Formula & Case & Theory & Remark & Homogeneous-switching coercive field from the path's steepest slope, forward [MV/cm] & Intrinsic coercive field from max. dE/dP along the path, backward switching [MV/cm] \\
\hline
polar Pca2₁ phase of Hf0.5Zr0.5O2 with 6.25 cat.% Al and 6.25 cat.% Ta & (001) film at 0% biaxial strain, one quasi-random Hf14Zr14Al2Ta2O64 cell, uniform polarization reversal with the polar and spacer layers swapping roles & DFT (PBEsol) & the same calculation in r2SCAN+rVV10 missed its lab check; real films switch at far lower fields & 20.9 & 17.2 \\